Simulation summary

| compound | space group | theory | result |
|---|---|---|---|
| CsCeTa2O7 | P4/mmm | r2SCAN+U | electrons per atom (filled shells, Cs 5p) 6.0; band centre from the valence band top (filled shells, Cs 5p) -7.71 eV; electrons per atom (filled shells, Ce 5d) 1.1; band centre from the valence band top (filled shells, Ce 5d) -4.35 eV; electrons per atom (filled shells, Ce 4f) 1.2; band centre from the valence band top (filled shells, Ce 4f) -0.21 eV |
| AgMg3Ca4 | P4/mmm | r2SCAN meta-GGA | electrons per atom (filled shells, Ag 4d) 9.9; band centre from the Fermi level (filled shells, Ag 4d) -4.80 eV |
| HfHgCsTe3 | P-1 | r2SCAN+rVV10 | electrons per atom (filled shells, Cs 5p) 6.0; band centre from the valence band top (filled shells, Cs 5p) -9.12 eV; electrons per atom (filled shells, Hg 5d) 10; band centre from the valence band top (filled shells, Hg 5d) -6.84 eV; electrons per atom (filled shells, Hf 5d) 2.7; electrons per atom (filled shells, Te 5s) 1.8 |
| Sn2Ni3Sr | C2/m | r2SCAN meta-GGA | electrons per atom (filled shells, Ni 3d) 9.0; band centre from the Fermi level (filled shells, Ni 3d) -1.66 eV; electrons per atom (filled shells, Sn 5s) 1.5; band centre from the Fermi level (filled shells, Sn 5s) -7.84 eV; electrons per atom (filled shells, Sn 5p) 3.2; band centre from the Fermi level (filled shells, Sn 5p) -3.07 eV |
| Pt5MgGe | P4/mmm | r2SCAN meta-GGA | electrons per atom (filled shells, Pt 5d) 9.1; band centre from the Fermi level (filled shells, Pt 5d) -3.06 eV; electrons per atom (filled shells, Ge 4s) 1.4; band centre from the Fermi level (filled shells, Ge 4s) -9.66 eV; electrons per atom (filled shells, Ge 4p) 2.9; band centre from the Fermi level (filled shells, Ge 4p) -4.49 eV |
| NiLiCs2Cl6 | P-3m1 | r2SCAN+U+rVV10 | electrons per atom (filled shells, Cs 5p) 6.0; band centre from the Fermi level (filled shells, Cs 5p) -6.10 eV; electrons per atom (filled shells, Ni 3d) 8.2; band centre from the Fermi level (filled shells, Ni 3d) -3.39 eV; electrons per atom (filled shells, Cl 3p) 5.6; band centre from the Fermi level (filled shells, Cl 3p) -1.62 eV |
| In7Ba2Si | P-4m2 | r2SCAN meta-GGA | electrons per atom (filled shells, Ba 5p) 6.0; band centre from the Fermi level (filled shells, Ba 5p) -14.36 eV; electrons per atom (filled shells, In 5s) 1.1; band centre from the Fermi level (filled shells, In 5s) -5.83 eV; electrons per atom (filled shells, In 5p) 2.3; band centre from the Fermi level (filled shells, In 5p) -3.03 eV |
| SrPtBi3 | Pmn21 | r2SCAN+rVV10 | electrons per atom (filled shells, Pt 5d) 9.1; band centre from the Fermi level (filled shells, Pt 5d) -3.52 eV; electrons per atom (filled shells, Bi 6s) 1.9; band centre from the Fermi level (filled shells, Bi 6s) -11.17 eV; electrons per atom (filled shells, Bi 6p) 3.5; band centre from the Fermi level (filled shells, Bi 6p) -3.02 eV |
| ordered BaHg0.5Zn0.5OSe | P3m1 | r2SCAN meta-GGA | electrons per atom (filled shells, O 2p) 5.4; band centre from the valence band top (filled shells, O 2p) -1.60 eV; electrons per atom (filled shells, Se 4p) 5.2; band centre from the valence band top (filled shells, Se 4p) -1.92 eV |
| Sc(H2PO4)3 (scandium dihydrogen phosphate) | R3c | r2SCAN meta-GGA | electrons per atom (filled shells, O 2p) 5.0; band centre from the valence band top (filled shells, O 2p) -2.88 eV |
| C9H10BF3N3P | P21 | r2SCAN+rVV10 | electrons per atom (filled shells, C 2p) 2.9; band centre from the valence band top (filled shells, C 2p) -4.19 eV; electrons per atom (filled shells, H 1s) 0.7; band centre from the valence band top (filled shells, H 1s) -5.12 eV; electrons per atom (filled shells, B 2p) 1.0; band centre from the valence band top (filled shells, B 2p) -5.73 eV |
| Bi2CaO5 | P21/c | r2SCAN meta-GGA | electrons per atom (filled shells, Bi 6s) 1.4; band centre from the valence band top (filled shells, Bi 6s) -8.76 eV; electrons per atom (filled shells, Bi 6p) 1.2; band centre from the valence band top (filled shells, Bi 6p) -3.85 eV; electrons per atom (filled shells, O 2p) 5.0; band centre from the valence band top (filled shells, O 2p) -2.41 eV |
| Hg3Gd | P63/mmc | r2SCAN meta-GGA | electrons per atom (filled shells, Gd 5d) 2.8; band centre from the Fermi level (filled shells, Gd 5d) -2.38 eV; electrons per atom (filled shells, Gd 4f) 7.1; band centre from the Fermi level (filled shells, Gd 4f) -6.04 eV; electrons per atom (filled shells, Hg 5d) 9.9; band centre from the Fermi level (filled shells, Hg 5d) -7.67 eV |
| Fe2NiBr8 | C2/m | r2SCAN+U+rVV10 | electrons per atom (filled shells, Ni 3d) 8.3; band centre from the valence band top (filled shells, Ni 3d) -3.44 eV; electrons per atom (filled shells, Fe 3d) 5.9; band centre from the valence band top (filled shells, Fe 3d) -5.43 eV; electrons per atom (filled shells, Br 4p) 5.4; band centre from the valence band top (filled shells, Br 4p) -1.60 eV |
| Rb3OsO6H2 | P21/m | r2SCAN meta-GGA | electrons per atom (filled shells, H 1s) 0.3; band centre from the valence band top (filled shells, H 1s) -6.23 eV |
| AuAg3SeS | I213 | r2SCAN meta-GGA | electrons per atom (filled shells, S 3p) 4.9; band centre from the valence band top (filled shells, S 3p) -3.43 eV |
| W5V6Nb | Immm | r2SCAN meta-GGA | electrons per atom (filled shells, Nb 4d) 4.4; band centre from the Fermi level (filled shells, Nb 4d) -1.94 eV; electrons per atom (filled shells, V 3d) 3.9; band centre from the Fermi level (filled shells, V 3d) -1.54 eV; electrons per atom (filled shells, W 5d) 5.0; band centre from the Fermi level (filled shells, W 5d) -2.15 eV |
| Ba7TeSe5 | Cmcm | r2SCAN+rVV10 | electrons per atom (filled shells, Ba 5p) 6.0; band centre from the Fermi level (filled shells, Ba 5p) -14.71 eV; electrons per atom (filled shells, Te 5s) 1.9; band centre from the Fermi level (filled shells, Te 5s) -11.91 eV; electrons per atom (filled shells, Te 5p) 5.4; band centre from the Fermi level (filled shells, Te 5p) -3.61 eV |
| MoScBa2O6 | P42/mnm | r2SCAN+U | electrons per atom (filled shells, Ba 5p) 5.9; band centre from the valence band top (filled shells, Ba 5p) -11.93 eV; electrons per atom (filled shells, Sc 3d) 1.2; band centre from the valence band top (filled shells, Sc 3d) -3.93 eV; electrons per atom (filled shells, Mo 4d) 3.5; band centre from the valence band top (filled shells, Mo 4d) -4.87 eV |
| SnRh2Ca2 | C2/c | r2SCAN meta-GGA | electrons per atom (filled shells, Rh 4d) 8.7; band centre from the Fermi level (filled shells, Rh 4d) -2.05 eV; electrons per atom (filled shells, Sn 5s) 1.5; band centre from the Fermi level (filled shells, Sn 5s) -7.72 eV; electrons per atom (filled shells, Sn 5p) 3.1; band centre from the Fermi level (filled shells, Sn 5p) -2.90 eV |
| Ba6PSe2Cl3 | C2/m | r2SCAN+rVV10 | electrons per atom (filled shells, Cl 3p) 5.8; band centre from the Fermi level (filled shells, Cl 3p) -6.66 eV |
| C4H12Cl3CuN2 | C2/c | r2SCAN+rVV10 | electrons per atom (filled shells, C 2p) 2.7; band centre from the valence band top (filled shells, C 2p) -7.07 eV; electrons per atom (filled shells, Cl 3p) 5.7; band centre from the valence band top (filled shells, Cl 3p) -3.43 eV |
| C8H10N8O4Zn2 | C2/c | r2SCAN+rVV10 | electrons per atom (filled shells, N 2p) 3.8; band centre from the valence band top (filled shells, N 2p) -5.04 eV; electrons per atom (filled shells, H 1s) 0.6; band centre from the valence band top (filled shells, H 1s) -6.42 eV |
| GaNi2Ti2 | P42/mnm | r2SCAN meta-GGA | electrons per atom (filled shells, Ga 4p) 2.7; band centre from the Fermi level (filled shells, Ga 4p) -3.07 eV |